{"compound": "an O vacancy near the interface of amorphous SiO2 on monolayer MoS2", "system": "2.5 Å into the amorphous SiO2 from interface 1, total charge 0, reaction: Si-Si + H2O → Si-OH + H-Si", "method": "r²SCAN+rVV10", "remark": "one path at one site in one model; the reactants have a lower arrangement; not checked against measurements", "forward barrier [eV]": 1.03, "reaction energy (final less initial state) [eV]": -2.32}
{"compound": "Ge dangling bond with three Ge back-bonds in the near-interface region of Ge(001) covered by HfO2", "system": "0.7 Å into the Ge from interface 2, the lower (001) face of Ge against HfO2, total charge 0, reaction: Ge• + H2 → Ge-H + H", "method": "r²SCAN", "remark": "one path at one site in one model; the released atom ends up bonded, not free; an end point may not be fully relaxed; more than one step, with one saddle converged; not checked against measurements", "forward barrier [eV]": 0.88}
{"compound": "O vacancy near the amorphous SiO2/amorphous InGaZnO4 interface (model 2)", "system": "1.8 Å into the amorphous SiO2 from interface 1, total charge 0, reaction: Si-Si + H2 → Si-H + H-Si", "method": "HSE06", "remark": "one path at one site in one model; may include a change elsewhere in the stack; not checked against measurements", "forward barrier [eV]": 1.62, "reverse barrier [eV]": 3.42, "reaction energy (final less initial state) [eV]": -1.80}
{"compound": "interface between Si2N2O and Si(001)", "system": "Si dangling bond (backed by three Si, a centre of the Pb family) near the interface, 0.8 Å into the Si from interface 1, total charge 0, reaction: Si-H → bare Si + H in a nearby bond", "method": "HISS", "remark": "one path at one site in one model; the same calculation in HSE06 missed its lab check", "forward barrier [eV]": 2.94, "reverse barrier [eV]": 0.98, "reaction energy (final less initial state) [eV]": 1.97}